Computed values

crystal, case, functional, shortest adsorbate–surface N–W distance [Å], shortest adsorbate–surface H–W distance [Å], maximum change in Hf–N bond length upon adsorption [Å], maximum change in Hf–C bond length upon adsorption [Å], maximum change in C–H bond length upon adsorption [Å]
HfCp(NMe2)3 adsorbed on bare W(110), "coverage 0.88 per nm², intact", r2SCAN+rVV10, 2.27, 2.13, 0.167, 0.119, 0.034